Computed values

## HfZrPd$_3$Ag (Imm2)
DFT (LDA) results
remark: doubtful: it includes the strain energy of another functional's geometry
E$_{mix}$ (ref. Hf$_2$Pd$_3$Ag and Zr$_2$Pd$_3$Ag, both P4mm): 0.120 meV per atom